Computed values

LaAu3C3 in #166 by r2SCAN -> total magnetic moment per atom 0.00 μB per atom
Ca3Pm3Tl2ON in #160 by r2SCAN+rVV10 (remark: 4f moments left out) -> total magnetic moment per atom 0.00 μB per atom
TlCuFe2Se2S2 in #37 by r2SCAN -> formation energy from the elements -0.49 eV/atom
CoPd2In3 in #164 by PBEsol -> B0 137 GPa
Cu2PF in #2 by r2SCAN+rVV10 -> volume per atom 12.9 Å^3/atom
AuO in #10 by the learned potential PET-MAD, at its own relaxed structure and not DFT's -> equilibrium volume predicted by a machine-learned interatomic potential 15.72 Å^3/atom, MLFF-predicted E_form after MLFF relaxation -0.077 eV/atom, MLIP energy above competing phases (MLIP-relaxed structures) 46 meV/atom
HfTi2C2 in #166 by r2SCAN+DMFT at 600 K with a fixed double counting, paramagnetic -> DMFT-calculated electronic gap of the paramagnet 0.0 eV, DFT+DMFT mass enhancement factor 1.11, Sommerfeld parameter γ per f.u. in dynamical mean-field theory (DMFT) 7.2 mJ/(mol K²), highest DMFT-calculated instantaneous local moment along the quantization axis 1.51 μB, largest long-lived local moment along one axis in paramagnetic DMFT 0.09 μB
Ge2TaO6 in P-31m by r2SCAN -> total magnetic moment per atom 0.00 μB per atom
AgSnTe2 in #166 by r2SCAN+rVV10 -> total magnetic moment per atom 0.00 μB per atom
Tl9BiTe6 (121) in #87 by r2SCAN+rVV10 (remark: perhaps lowered by a distortion) -> surface energy 0.37 J/m^2
BiMoO4 in #63 by r2SCAN+rVV10 -> total magnetic moment per atom 0.00 μB per atom
WMoO5 in #122 by r2SCAN+rVV10 -> calculated bandgap 0.00 eV
Co2Ni (0001) in #164 by r2SCAN+rVV10 -> surface energy 2.51 J/m^2
As9F in P3 by HSE06 -> calculated lowest direct bandgap 2.30 eV
Sr2Sc2Se5 in #2 by r2SCAN -> volume per atom 26.5 Å^3/atom
ScSi2O6 in #2 by r2SCAN -> density ρ 2.99 g/cm3, ΔE vs. competing phases 41 meV/atom, cohesive energy per atom 6.45 eV/atom
NbCrC in P4/nmm by r2SCAN -> density ρ 7.19 g/cm3, ΔE vs. competing phases 43 meV/atom, cohesive energy per atom 6.23 eV/atom, DOS at the Fermi level 0.35 per eV per atom
ScSi3N5 in #33 by r2SCAN -> volume per atom 11.1 Å^3/atom
YNbO4 in #13, metal: Li by r2SCAN -> onset voltage of reduction relative to lithium 1.35 V, first-step Li uptake capacity 119 mAh/g
Mg4In2O7 in P-1 by r2SCAN -> formation energy from the elements -2.48 eV/atom
ThSb in Fm-3m by r2SCAN+rVV10 -> ΔE vs. competing phases -46 meV/atom
Zr3N4 in P63/m by r2SCAN -> calculated lowest direct bandgap 2.82 eV; vs expt.: Zr3N4 (cubic (c-Zr3N4), I-43d): band gap = 1.6 eV
Zn3Mo2N4 in #186 by r2SCAN -> density ρ 7.48 g/cm3, ΔE vs. competing phases 34 meV/atom, cohesive energy per atom 4.23 eV/atom, DOS at the Fermi level 0.11 per eV per atom
Ag5BiSeS3 in P-1 by r2SCAN+rVV10 -> calculated bandgap 0.54 eV